Within DFT (r2SCAN), B substituting for Si at the coincidence interface of tetragonal MoSi2(110) with TiN(001) (most stable site, one solute atom per 1.06 nm², matched at 6:12 surface cells, rotated by 1.7°, TiN strained by 2.7% and -3.8%) (remark: an idealized interface, with no sites tried inside the TiN) is found to have a closest B-Ti separation at the solute atom of 2.27 Å, a closest B-Mo separation at the solute atom of 2.30 Å, a closest B-Si separation at the solute atom of 2.34 Å, a q_Bader of the B solute of -0.88 e and a boron solute atomic volume from Voronoi analysis of 11.7 Å³.